[PW91] SnGe6Pb (space group P3m1), Ga substituting for Ge (site 4 of 6), 1 in 24 (remark: doubtful: it includes the strain energy of another functional's geometry): energy of substitution = -0.27 eV
[PBE+D3(BJ)] 4Hb-tantalum diselenide, Bi incorporated on the Se sublattice (BiSe) (site 1 of 2), 1 in 24: energy of substitution = 1.70 eV
[MACE-MPA-0 (machine-learned potential)] CdZn5O6 (space group P3m1), P substituting for O (site 4 of 6), 1 in 18: energy of substitution = 3.58 eV
[r2SCAN] ordered Hg0.5Zn0.5S (space group Cm, No. 8), Se incorporated on the S sublattice (SeS) (site 3 of 6), 1 in 18: energy of substitution = 0.05 eV
[PBEsol] WMoSe2Te2 (space group P3m1), I substituting for Se (next to 3 W), 1 in 8 (remark: doubtful: it includes the strain energy of another functional's geometry): energy of substitution = 1.65 eV
[PBEsol] ordered Ge2.5Si0.5N4 (space group I-4, No. 82), Sb incorporated on the Ge sublattice (SbGe) (site 1 of 2), 1 in 10: energy of substitution = 3.25 eV
[PBE+D3] AsIn2N (space group P3m1, No. 156), C incorporated on the N sublattice (CN), 1 in 9 (remark: doubtful: it includes the strain energy of another functional's geometry): energy of substitution = 1.48 eV
[PET-MAD-S 1.6 (machine-learned potential)] Mg2Pb (space group Fm-3m), Cu substituting for Mg, 1 in 16: energy of substitution = 1.12 eV
[PBE] P2S8Zn3 (space group P-4n2, No. 118), Li incorporated on the Zn sublattice (LiZn) (site 2 of 2), 1 in 6: energy of substitution = 0.05 eV
[LDA] HfMnO3 (space group R3c, No. 161), Au incorporated on the Mn sublattice (AuMn), 1 in 8: energy of substitution = 2.59 eV
[PBE] rock-salt TiN (space group Fm-3m), O substituting for N, 1 in 16 (remark: doubtful: it includes the strain energy of another functional's geometry): energy of substitution = -1.68 eV
[PBE] Al2PAs (space group R3m), Se substituting for P, 1 in 7: energy of substitution = 0.72 eV